Calculated properties

1. O diffusion along the Σ5 (001) twist grain boundary in fcc Rh: DFT-PBEsol (remark: the same calculation in r2SCAN missed its lab check) ΔE_seg (reference: most stable solute site in bulk Rh, negative = segregation favored) -1.49 eV